{"compound": "orthorhombic Zr2TaC3", "space_group": "Immm, orthorhombic", "method": "r2SCAN", "computed band gap [eV]": 0.00}